Q: What does r2SCAN give for Ta impurity in TiSi₂ (Cmcm, no. 63) (rich limits set by the pure elements or spontaneous vacancies, ignoring other compounds) (remark: this method missed its lab check; this route is in doubt)?
A: The equilibrium activation energy for diffusion by the Ti vacancy mechanism, relative to its most stable site (Ti-rich limit) is 8.07 eV and the equilibrium activation energy for diffusion by the Ti vacancy mechanism, relative to its most stable site (Si-rich limit) is 6.62 eV.

Q: What does optB86b-vdW on r2SCAN geometries give for Ta impurity in TiSi (Pnma, no. 62) (rich limits set by the pure elements or spontaneous vacancies, ignoring other compounds) (remark: the same calculation in r2SCAN missed its lab check)?
A: The equilibrium activation energy for diffusion by the Ti vacancy mechanism, relative to its most stable site (Ti-rich limit) is 7.02 eV and the equilibrium activation energy for diffusion by the Ti vacancy mechanism, relative to its most stable site (Si-rich limit) is 5.48 eV.